Computed values

| Compound | System | Functional | Remark | Adiabatic ionization energy (the cation is rearranged) [eV] |
|---|---|---|---|---|
| gaseous Htriaz | name: 1,3-diisopropyltriazene | CCSD(T)//ωB97X-D3(BJ) | not checked against measurements; the ion is at best metastable | 7.57 |